First-principles data

At the r2SCAN level, Ti15S16 in Cm, #8 (remark: the magnetic order is undecided) shows a net magnetization of 0.0 μB/atom.